First-principles data

r²SCAN+D3 gives Na2LiVO4 (No. 121) a crystal density of 2.70 g/cm3 and a signed distance to the hull of all other phases (positive above) of 56 meV atom⁻¹.
r²SCAN predicts that delafossite silver ferrite (No. 166) has a crystal density of 6.57 g/cm3, a signed distance to the hull of all other phases (positive above) of -6 meV atom⁻¹ and an E_coh of 4.42 eV per atom. Experiment gives it a density of 6.39 g/cm³ (delafossite, single crystal, Berman balance in toluene).
r²SCAN gives CaLa2P2 (No. 139) a crystal density of 4.00 g/cm3, a signed distance to the hull of all other phases (positive above) of 39 meV atom⁻¹, an E_coh of 4.76 eV per atom and a total density of states (TDOS) at EF of 0.54 per eV per atom.
r²SCAN+rVV10 predicts that K2PtBi2 (Cmcm) has a crystal density of 6.94 g/cm3, a signed distance to the hull of all other phases (positive above) of 2 meV atom⁻¹ and an E_coh of 3.03 eV per atom.
PBEsol predicts that CsPd2Hg3 (No. 191) has a crystal density of 10.59 g/cm3 and a total density of states (TDOS) at EF of 0.37 per eV per atom.
r²SCAN predicts that ScCo6Ge6 (No. 191) has a crystal density of 8.32 g/cm3, a signed distance to the hull of all other phases (positive above) of 33 meV atom⁻¹, an E_coh of 4.49 eV per atom and a total density of states (TDOS) at EF of 0.39 per eV per atom.
r²SCAN predicts that Na3Zr2Sn2N5 (No. 160) has a crystal density of 5.11 g/cm3 and an E_coh of 4.63 eV per atom.
r²SCAN gives GdNiP (No. 194) a crystal density of 7.92 g/cm3, a signed distance to the hull of all other phases (positive above) of -64 meV atom⁻¹, an E_coh of 5.31 eV per atom and a total density of states (TDOS) at EF of 0.37 per eV per atom.